Computed values

BiTaO4 [I41/amd, no. 141] by PBE0@PBE → calculated band-gap energy 4.65 eV [observed: BiTaO4 (phase not stated): band gap = 2.7 eV]
Al2InGaO6 [P-3m1, no. 164], biaxial ε∥ = +0.8%, (0001) plane by HSE06@PBE → calculated band-gap energy 3.96 eV